Computed values

Crystal; Space group; System; Functional; Remark; Result
CCCC on Ru(10-15); -; -; rev-vdW-DF2; -; "adsorbate net charge from Bader charge analysis -1.50 e; work-function difference between the surface with and without the adsorbate, one adsorbate per 1.35 nm² 0.13 eV; highest adsorbate normal-mode frequency (harmonic approximation) 1139 cm-1"
H3O⁺-assisted hydrolysis of GaCl2(H2O)–NH2 (a cluster mimicking GaN) at the Ga–N bond in water; -; 3 additional explicit water molecules, 1 M etchant, hydrolysis; LC-ωPBE-D3(BJ)/SMD//B3LYP-D4; "this method missed its lab check; the metal has fewer neighbors than in many solids, so may react far more easily than its film; the metal may hold too few waters; ωB97M-V's barriers on metals are below measured ones"; "Δ‡G at 25 °C (greatest increase from the reactants or any preceding local minimum) 64.2 kJ mol⁻¹; log10 of the pseudo-first-order Eyring rate constant per bond in s⁻¹ at 25 °C and 1 mol/L etchant 1.5"
a-InGaZnO (In:Ga:Zn = 1:3:2); -; "O atom (bonded to 2 Ga and 1 Zn; 3.95 Å from the defect) at an O vacancy holding one H (charge -1; as H on metal; the missing O was bonded to 3 Ga; nearest metals Ga at 1.4 Å, In at 2.1 Å, Zn at 2.4 Å, Ga at 3.3 Å and Ga at 3.4 Å)"; r2SCAN; "such values missed their lab check; a learned potential made the glass; metals trap two of the electrons, and in HSE06 such forms are almost never as stable as charge +1"; "C_Q(¹⁷O) 4.80 MHz; η (EFG) 0.54"
SiH2(NEt2)2 adsorbed on bare CoSi2(111), ending in a Si-Co-Si trilayer; -; coverage 0.91 per nm², reacted: split into SiC8H21N2 (on Co and Si) and H (on Co), 1 Si-H bond opened; r2SCAN+rVV10; "not checked against measurements; other products may be lower"; E_ads for reactive adsorption from the gas phase (negative if exothermic) -3.02 eV
SiClF2* ⟶ SiClF* + F* at the Ni-terminated (100) facet of δ-phase Ni2Si (lattice constants b < a < c); -; -; RPBE//rev-vdW-DF2; not checked against measurements; reaction energy for separately adsorbed reactants and products 0.81 eV
reaction Ir(CH2CHCHCH2)(Cp)* + O* → Ir(Cp)* + CH2CHCH(CH2)O* on Ir(111); -; -; harmonic transition-state theory on rev-vdW-DF2; "this method missed its lab check on barriers; the path may rise further; only an estimate, as no saddle converged"; "log10 k_fwd (s⁻¹ per site, unit coverages) at 200 °C 4.8; log10 k_fwd (s⁻¹ per site, unit coverages) at 300 °C 6.3; log10 k_fwd (s⁻¹ per site, unit coverages) at 400 °C 7.3; log10 of the reverse rate coefficient in s⁻¹ per surface site at 300 °C, for unit coverages of the reacting species -17.3"
Rb3Cu8Se6; C2/m; r2SCAN structure, axes b < c < a; HSE06 + Boltzmann transport with a constant mean free path; not checked against measurements; "orbital contribution to the transverse MR ratio (3-axis avg., B·λ = 100 T·nm) 2.5 %; orbital contribution to the transverse MR ratio (3-axis avg., B·λ = 1000 T·nm) 64 %; longitudinal Lorentz-force magnetoresistance Δρ/ρ0 (three-axis mean, B × mean free path = 100 T nm) 2.2 %; longitudinal Lorentz-force magnetoresistance Δρ/ρ0 (three-axis mean, B × mean free path = 1000 T nm) 45 %"
single Ag atom adsorbed on a suspended h-BN monolayer; -; -; HSE06; such values missed their lab check; "(+1/0) defect level above the top of the valence band 0.98 eV; vacuum-referenced (+1/0) charge transition level -5.59 eV"
a-InGaZnO (In:Ga:Zn = 1:2:1); -; Zn atom (bonded to 4 O at 1.92 to 2.06 Å), undefected host, quenched structure no. 1; r2SCAN; "such values missed their lab check; a learned potential made the glass; the sign means little, as η is near 1"; "⁶⁷Zn C_Q 19.2 MHz; η (EFG) 0.93"
clean Mo(110) surface; -; "reaction Mo(PhEt)2 → Mo(PhEt)* + PhEt* (Mo(PhEt)2 = bis(ethylbenzene)molybdenum) at a full inhibitor layer of pyridine (bound by pyridine → C5H4N* + ½ H2; 4.6 per nm²), less one molecule per cell,, supercell area 1.54 nm², p_gas = 10 Pa"; transition-state theory on optB88-vdW//r2SCAN+rVV10; "not checked against measurements; a structure isn't fully relaxed; from a constrained structure, not a true saddle; the final products' energy is unknown; with estimated vibrations"; "log10(r_net / s⁻¹) per site at 150 °C, competing reactions neglected -55.2; log10(r_net / s⁻¹) per site at 250 °C, competing reactions neglected -44.9; log10(r_net / s⁻¹) per site at 350 °C, competing reactions neglected -37.8"
non-crystalline RuO2 skin on Ru(0001) carrying 3.8 OH groups per nm² (native oxide of ruthenium, modelled); -; "reaction BuPO3H2 → O2P(OH)Bu* + H* (by O-H scission; BuPO3H2 = butylphosphonic acid), surface cell area 1.57 nm²"; rev-vdW-DF2//r2SCAN+rVV10; "not checked against measurements; its electronic state is in doubt; one patch of a glass that a learned potential made"; reaction energy before product desorption, relative to the separated reactants -1.67 eV
BHCl2* dissociation to BHCl* + Cl* at the (111) surface of copper; -; -; RPBE//rev-vdW-DF2; -; ETS relative to the gas-phase reactant 0.53 eV
amorphous HfO2 with 6.7 OH/nm²; -; "reaction O-[C3H7Cl2Si]* + Hf(NMe2)4 → O-Hf(NMe2)3* + [C3H7Cl2Si]NMe2* (Hf(NMe2)4 = tetrakis(dimethylamido)hafnium) at a full inhibitor layer of trichloro(propyl)silane (bound by Si(nPr)Cl3 + H* → SiC3H7Cl2* + HCl; 2.5 per nm²), less one molecule per cell,, surface cell area 1.19 nm²"; HSE06-D3(BJ)//r2SCAN+rVV10; "not checked against measurements; a higher saddle may lie on the way; an unconfirmed saddle; one patch of a glass that a learned potential made"; "saddle-point energy relative to the isolated reactants -0.37 eV; surface reaction barrier starting from the adsorbed state 0.78 eV"
amorphous In-Ga-Zn oxide (In:Ga:Zn = 2:1:3); -; "Zn atom (bonded to 4 O; 2.46 Å from the defect) at interstitial H (charge -1; as a hydroxyl; nearest metals Zn at 2.3 Å, Zn at 2.4 Å, Zn at 2.5 Å, In at 2.5 Å and Zn at 2.7 Å)"; LAK on r2SCAN geometries; "such values missed their lab check; a learned potential made the glass; it may ionize in a larger cell; metals trap two of the electrons, and in HSE06 such forms are almost never as stable as charge +1; includes a lasting rearrangement of the glass"; ⁶⁷Zn C_Q 39.3 MHz
Ni1 Si2; Fm-3m; freestanding 0.72-nm-thick (100)-oriented thin film, 5-atomic-layer slab, Si termination on both surfaces, 300 K, current ∥ [011]; RPBE on rescaled r2SCAN geometries; not checked against measurements; "ballistic Landauer conductance per unit width at μ − EF = -0.2 eV 9.18 G₀/nm; ballistic Landauer conductance per unit width at μ − EF = -0.1 eV 9.26 G₀/nm; ballistic Landauer conductance per unit width at μ − EF = +0.1 eV 9.24 G₀/nm; ballistic Landauer conductance per unit width at μ − EF = +0.2 eV 9.51 G₀/nm"
NaBi; P4/mmm; r2SCAN structure; LAK; "without dispersion, so weakly bound layers or chains may lie too far apart; the lattice has imaginary phonons at 295 K in one or more functionals"; "G/A (ballistic) across (001) 0.253 ×10¹⁵ S/m²; G/A (ballistic) across (100) 0.670 ×10¹⁵ S/m²; G/A (ballistic) across (110) 0.758 ×10¹⁵ S/m²; G/A (ballistic) across (101) 0.573 ×10¹⁵ S/m²; G/A (ballistic) across (111) 0.708 ×10¹⁵ S/m²"
Pt adatom on free-standing single-layer hexagonal BN with a four-atom vacancy (one N plus its three nearest neighbours) and 6 O-substituted rim atoms; -; -; HSE06+rVV10 on r2SCAN+rVV10 geometries; not checked against measurements; activation energy for penetration of the sheet from the site where it lands 0.72 eV
amorphous InGaZnO4 with 6.9 OH/nm²; -; bis(ethylcyclopentadienyl)ruthenium adsorbed, surface cell area 1.16 nm²; HSE06-D3(BJ)//r2SCAN+rVV10; "not checked against measurements; crowded by its periodic images; one patch of a glass that a learned potential made; the slab has a lower form"; E_ads of the molecule (negative = bound) -1.39 eV
α-cristobalite SiO2(101) with 4.9 single silanols per nm²; -; "reaction O-ZrCl3* + NH3 → O-ZrCl2(NH2)* + HCl (co-reactant's ligand exchange; following O-H* + ZrCl4 → O-ZrCl3* + HCl; the grafted Zr is bonded to one O and one OH of the surface), 1.63 nm² cell"; HSE06-D3(BJ)//r2SCAN+rVV10; r2SCAN+rVV10 missed its lab check on barriers; "barrier height referenced to the adsorbed state 1.84 eV; energy of the transition state above the separated reactants 0.66 eV; reverse barrier height with respect to the products in their adsorbed state 0.01 eV; maximum uphill energy along the full pathway through desorption, from any state to any later one 2.13 eV"
reaction CH2I2(g) + e⁻ → CH2I(g) + I⁻(g); -; -; r2SCAN-D4//ωB97X-D3(BJ); not checked against measurements; thermochemical onset at 0 K -1.03 eV
Ir on Pt's site beside a vacancy of S in free-standing monolayer 1T-PtS2; -; -; r2SCAN+rVV10; such values missed their lab check; "(-1/-2) defect level above the top of the valence band 2.84 eV; (-1/-2) defect level below the bottom of the conduction band -0.77 eV; vacuum-referenced (-1/-2) charge transition level -3.84 eV"
the reaction SiI3CH3* → SiI2CH3* + I* on Si-terminated NbSi2(10-12); -; -; harmonic transition-state theory on optB88-vdW//rev-vdW-DF2; the same calculation in rev-vdW-DF2 missed its lab check on barriers; "log10 of the reverse rate coefficient in s⁻¹ per surface site at 300 °C, for unit coverages of the reacting species -1.8; log10 of the reaction probability per incident gas molecule at 300 °C -0.3"
polar orthorhombic (Pca21) Hf0.5Zr0.5O2 with La on 6.25% of the cation sites and compensating vacancies on 1.56% of the O sites; -; (001) film at -3% biaxial strain, one quasi-random Hf15Zr15La2O63 cell, single domain, axis 1 the long one and 3 along the polarization as counted from fluorite; r2SCAN; not checked against measurements; "elastic stiffness C44 89 GPa; elastic stiffness C55 92 GPa; elastic stiffness C66 134 GPa"
B4 ZnO; -; iron at the zinc position (FeZn), charge +1, spin 5/2, about C3v symmetry, nucleus: Zn with 4 O at 1.95 to 2.03 Å, 3.26 Å from the atom with the most spin, mean of 9 alike; DD-PBE0 on HSE06 geometries; the isotropic part lacks core polarization; "⁶⁷Zn Fermi contact parameter a 0.47 MHz; b(⁶⁷Zn) (hyperfine convention A∥ = a + 2b) 0.20 MHz"